At the PET-MAD-S 1.6 (machine-learned potential) level, tetragonal BeZnSi<sub>2</sub>P<sub>4</sub> (I-4, tetragonal) shows a shear modulus (Hill average) of 61.15 GPa, a Young's modulus (Hill average) of 149.0 GPa, an elastic constant C11 of 143.6 GPa, an elastic constant C12 of 58.78 GPa, an elastic constant C13 of 60.22 GPa and an elastic constant C33 of 146.9 GPa.
At the SevenNet-l3i5 (machine-learned potential) level, tetragonal YLi<sub>5</sub>F<sub>8</sub> (I-4m2, tetragonal) shows a shear modulus (Hill average) of 30.15 GPa, a Young's modulus (Hill average) of 78.73 GPa, an elastic constant C11 of 118.0 GPa, an elastic constant C12 of 36.53 GPa, an elastic constant C13 of 41.71 GPa and an elastic constant C33 of 133.0 GPa.
At the DFT-r2SCAN level, tetragonal Mn<sub>2</sub>OsAl<sub>3</sub> (P4/mmm, tetragonal) (remark: doubtful) shows a shear modulus (Hill average) of 90.71 GPa, a Young's modulus (Hill average) of 223.6 GPa, an elastic constant C11 of 214.3 GPa, an elastic constant C12 of 118.2 GPa, an elastic constant C13 of 88.05 GPa and an elastic constant C33 of 235.8 GPa.
According to PET-MAD-S 1.6 (machine-learned potential), Sr2RuN2 (I4/mmm) has a shear modulus (Hill average) of 27.17 GPa, a Young's modulus (Hill average) of 71.76 GPa, an elastic constant C11 of 73.77 GPa, an elastic constant C12 of 58.69 GPa, an elastic constant C13 of 46.63 GPa and an elastic constant C33 of 176.9 GPa.
According to PET-OMat-S (machine-learned potential), orthorhombic PdSiGe (Pmn2<sub>1</sub>, orthorhombic) has a shear modulus (Hill average) of 34.60 GPa, a Young's modulus (Hill average) of 94.13 GPa, a Poisson's ratio (Hill average) of 0.360, a longitudinal speed of sound in a polycrystal of 4.858 km/s, a transverse speed of sound in a polycrystal of 2.271 km/s and an elastic Debye temperature of 295.5 K.
According to PET-MAD-S 1.6 (machine-learned potential), monoclinic Ag<sub>6</sub>AsPS<sub>8</sub> (Pm, monoclinic) has a shear modulus (Hill average) of 14.33 GPa, a Young's modulus (Hill average) of 39.04 GPa, a highest zone-centre vibration of the computed cell of 503.1 cm⁻¹, an energy of mixing from Ag3PS4 and Ag3AsS4 in the Pmn21 structure of 0.941 meV/atom, a Poisson's ratio (Hill average) of 0.362 and a longitudinal speed of sound in a polycrystal of 3.715 km/s.
According to PET-MAD-S 1.6 (machine-learned potential), monoclinic Li<sub>2</sub>In<sub>2</sub>S<sub>3</sub>Se (C2, monoclinic) has a shear modulus (Hill average) of 17.40 GPa, a Young's modulus (Hill average) of 45.42 GPa, a Poisson's ratio (Hill average) of 0.305, a longitudinal speed of sound in a polycrystal of 4.108 km/s, a transverse speed of sound in a polycrystal of 2.175 km/s and an elastic Debye temperature of 252.2 K.
According to SOGGA, rhombohedral KNa<sub>2</sub>Au<sub>3</sub>SbP (R3m, rhombohedral) has a shear modulus (Hill average) of 15.71 GPa, a Young's modulus (Hill average) of 40.79 GPa, an elastic constant C11 of 55.67 GPa, an elastic constant C12 of 24.90 GPa, an elastic constant C13 of 21.77 GPa and an elastic constant C33 of 55.69 GPa.
According to SevenNet-l3i5 (machine-learned potential), hexagonal SrZn<sub>2</sub>Pd<sub>3</sub> (P6/mmm, hexagonal) has a shear modulus (Hill average) of 36.08 GPa, a Young's modulus (Hill average) of 96.12 GPa, an elastic constant C11 of 132.1 GPa, an elastic constant C12 of 61.45 GPa, an elastic constant C13 of 78.48 GPa and an elastic constant C33 of 173.4 GPa.
According to MACE-MPA-0 (machine-learned potential), orthorhombic CuPtAl<sub>2</sub> (Cmmm, orthorhombic) has a shear modulus (Hill average) of 52.52 GPa, a Young's modulus (Hill average) of 143.1 GPa, a Poisson's ratio (Hill average) of 0.362, a longitudinal speed of sound in a polycrystal of 5.103 km/s, a transverse speed of sound in a polycrystal of 2.373 km/s and an elastic Debye temperature of 330.8 K.
At the SevenNet-l3i5+D3(BJ) (machine-learned potential) level, Hf2TeSeS8 (P-1) shows a shear modulus (Hill average) of 22.21 GPa, a Young's modulus (Hill average) of 57.00 GPa, a highest zone-centre vibration of the computed cell of 330.7 cm⁻¹ and a Poisson's ratio (Hill average) of 0.283.
According to PET-OMat-S (machine-learned potential), tetragonal CuHg<sub>2</sub>GaS<sub>4</sub> (I-4, tetragonal) has a shear modulus (Hill average) of 24.12 GPa, a Young's modulus (Hill average) of 63.85 GPa, an elastic constant C11 of 80.44 GPa, an elastic constant C12 of 51.45 GPa, an elastic constant C13 of 50.56 GPa and an elastic constant C33 of 77.07 GPa.
According to DFT-HSE06, cubic HfRuCoAl (F-43m, cubic) has a shear modulus (Hill average) of 133.7 GPa, a Young's modulus (Hill average) of 329.7 GPa, an elastic constant C11 of 386.1 GPa, an elastic constant C12 of 116.1 GPa, an elastic constant C44 of 132.8 GPa and a Poisson's ratio (Hill average) of 0.233.
According to DFT-PBEsol, monoclinic ordered TlBr<sub>0.6</sub>I<sub>0.4</sub> (C2/m, monoclinic) has a shear modulus (Hill average) of 5.95 GPa, a Young's modulus (Hill average) of 16.00 GPa, a Poisson's ratio (Hill average) of 0.344, a longitudinal speed of sound in a polycrystal of 1.932 km/s, a transverse speed of sound in a polycrystal of 0.943 km/s and an elastic Debye temperature of 94.14 K.
According to PET-OMat-S (machine-learned potential), orthorhombic Ga<sub>3</sub>In<sub>2</sub>As<sub>4</sub>Sb (Imm2, orthorhombic) has a shear modulus (Hill average) of 28.58 GPa, a Young's modulus (Hill average) of 72.13 GPa, a Poisson's ratio (Hill average) of 0.262, a Vickers hardness (empirical estimate) of 4.316 GPa, a longitudinal speed of sound in a polycrystal of 4.117 km/s and a transverse speed of sound in a polycrystal of 2.338 km/s.
According to PET-OMAD-S (machine-learned potential), Zn4AgLiAu6 (I4/mmm) (remark: doubtful: it relaxed to a cell whose proportions differ from the given one's by over 8%) has a shear modulus (Hill average) of 22.94 GPa, a Young's modulus (Hill average) of 64.71 GPa, a highest zone-centre vibration of the computed cell of 309.6 cm⁻¹, an energy of mixing from Au3AgZn2 and Au3LiZn2 in the P4/mmm structure of -3.479 meV/atom, a Poisson's ratio (Hill average) of 0.410 and a longitudinal speed of sound in a polycrystal of 3.289 km/s.
At the SevenNet-l3i5 (machine-learned potential) level, tetragonal Au<sub>3</sub>InSb<sub>2</sub> (I4/mmm, tetragonal) shows a shear modulus (Hill average) of 10.30 GPa, a Young's modulus (Hill average) of 29.48 GPa, an elastic constant C11 of 91.91 GPa, an elastic constant C12 of 79.72 GPa, an elastic constant C13 of 58.00 GPa and an elastic constant C33 of 79.55 GPa.
According to MACE-MPA-0 (machine-learned potential), tetragonal BaLaHf<sub>2</sub>O<sub>5</sub> (P4/mmm, tetragonal) has a shear modulus (Hill average) of 73.33 GPa, a Young's modulus (Hill average) of 190.8 GPa, an elastic constant C11 of 298.4 GPa, an elastic constant C12 of 130.8 GPa, an elastic constant C13 of 90.84 GPa and an elastic constant C33 of 234.6 GPa.
At the MACE-MPA-0+D3(BJ) (machine-learned potential) level, trigonal Hf<sub>2</sub>PtS<sub>6</sub> (P-3m1, trigonal) shows a shear modulus (Hill average) of 25.11 GPa, a Young's modulus (Hill average) of 63.10 GPa, an elastic constant C11 of 155.7 GPa, an elastic constant C12 of 41.23 GPa, an elastic constant C13 of 13.75 GPa and an elastic constant C33 of 37.46 GPa.
At the MACE-MPA-0 (machine-learned potential) level, monoclinic Mg<sub>5</sub>NbO<sub>6</sub> (C2/m, monoclinic) shows a shear modulus (Hill average) of 89.08 GPa, a Young's modulus (Hill average) of 229.0 GPa, a Poisson's ratio (Hill average) of 0.285, a longitudinal speed of sound in a polycrystal of 8.380 km/s, a transverse speed of sound in a polycrystal of 4.594 km/s and an elastic Debye temperature of 703.6 K.
At the PET-OMat-S (machine-learned potential) level, tetragonal CaAuAgGe<sub>2</sub> (I-4m2, tetragonal) shows a shear modulus (Hill average) of 22.08 GPa, a Young's modulus (Hill average) of 59.73 GPa, an elastic constant C11 of 102.1 GPa, an elastic constant C12 of 35.40 GPa, an elastic constant C13 of 58.95 GPa and an elastic constant C33 of 104.1 GPa.
At the EAM (force field) level, monoclinic NiAg<sub>2</sub>Cu<sub>3</sub> (P2/m, monoclinic) shows a shear modulus (Hill average) of 28.17 GPa, a Young's modulus (Hill average) of 78.40 GPa, a Poisson's ratio (Hill average) of 0.391, a longitudinal speed of sound in a polycrystal of 4.121 km/s, a transverse speed of sound in a polycrystal of 1.741 km/s and an elastic Debye temperature of 244.0 K.
According to PET-MAD-S 1.6 (machine-learned potential), AgInSiSe4 (I-4) has a shear modulus (Hill average) of 16.96 GPa, a Young's modulus (Hill average) of 43.44 GPa, an elastic constant C11 of 47.03 GPa, an elastic constant C12 of 24.29 GPa, an elastic constant C13 of 26.91 GPa and an elastic constant C33 of 46.86 GPa.
According to PET-OMAD-S+D3(BJ) (machine-learned potential), rhombohedral CaCdAsCl (R-3m, rhombohedral) has a shear modulus (Hill average) of 24.14 GPa, a Young's modulus (Hill average) of 62.07 GPa, an elastic constant C11 of 93.97 GPa, an elastic constant C12 of 45.08 GPa, an elastic constant C13 of 35.80 GPa and an elastic constant C33 of 47.35 GPa.
At the DFT-PBEsol level, rhombohedral ordered HgSe<sub>0.8</sub>Te<sub>0.2</sub> (R3m, rhombohedral) shows a shear modulus (Hill average) of 13.87 GPa, a Young's modulus (Hill average) of 38.02 GPa, an elastic constant C11 of 72.43 GPa, an elastic constant C12 of 39.54 GPa, an elastic constant C13 of 34.63 GPa and an elastic constant C33 of 78.41 GPa.
According to PET-OMAD-S+D3(BJ) (machine-learned potential), monoclinic Rh<sub>2</sub>As<sub>2</sub>SeS (P2<sub>1</sub>, monoclinic) has a shear modulus (Hill average) of 84.70 GPa, a Young's modulus (Hill average) of 214.9 GPa, a highest zone-centre vibration of the computed cell of 359.5 cm⁻¹, an energy of mixing from RhAsS and RhAsSe in the P213 structure of 10.98 meV/atom, a Poisson's ratio (Hill average) of 0.269 and a longitudinal speed of sound in a polycrystal of 5.785 km/s.
At the MACE-MPA-0 (machine-learned potential) level, Ag2ScBSe4 (I-4) shows a shear modulus (Hill average) of 11.61 GPa, a Young's modulus (Hill average) of 32.48 GPa, an elastic constant C11 of 61.21 GPa, an elastic constant C12 of 48.00 GPa, an elastic constant C13 of 46.82 GPa and an elastic constant C33 of 77.32 GPa.
At the PET-OMAD-S (machine-learned potential) level, rhombohedral Zr<sub>3</sub>Nb<sub>3</sub>N<sub>4</sub> (R32, rhombohedral) shows a shear modulus (Hill average) of 116.4 GPa, a Young's modulus (Hill average) of 295.5 GPa, an elastic constant C11 of 364.2 GPa, an elastic constant C12 of 122.7 GPa, an elastic constant C13 of 144.8 GPa and an elastic constant C33 of 368.4 GPa.
According to MACE-MPA-0 (machine-learned potential), rhombohedral Cd<sub>7</sub>S<sub>5</sub>SeTe (R3m, rhombohedral) has a shear modulus (Hill average) of 24.30 GPa, a Young's modulus (Hill average) of 64.43 GPa, an elastic constant C11 of 91.42 GPa, an elastic constant C12 of 47.77 GPa, an elastic constant C13 of 44.66 GPa and an elastic constant C33 of 96.93 GPa.
According to PET-OMAD-S (machine-learned potential), orthorhombic In<sub>4</sub>AlP<sub>4</sub>Sb (Imm2, orthorhombic) has a shear modulus (Hill average) of 27.38 GPa, a Young's modulus (Hill average) of 71.55 GPa, a Poisson's ratio (Hill average) of 0.306, a Vickers hardness (empirical estimate) of 4.135 GPa, a longitudinal speed of sound in a polycrystal of 4.572 km/s and a transverse speed of sound in a polycrystal of 2.415 km/s.
According to PET-OMat-S (machine-learned potential), hexagonal NaAlSbH (P6<sub>3</sub>mc, hexagonal) has a shear modulus (Hill average) of 18.76 GPa, a Young's modulus (Hill average) of 45.24 GPa, an elastic constant C11 of 73.62 GPa, an elastic constant C12 of 14.91 GPa, an elastic constant C13 of 9.35 GPa and an elastic constant C33 of 33.73 GPa.
At the PET-OMAD-S (machine-learned potential) level, CaCdO2 (R-3m) shows a shear modulus (Hill average) of 55.00 GPa, a Young's modulus (Hill average) of 143.5 GPa, an elastic constant C11 of 212.1 GPa, an elastic constant C12 of 88.56 GPa, an elastic constant C13 of 80.14 GPa and an elastic constant C33 of 183.8 GPa.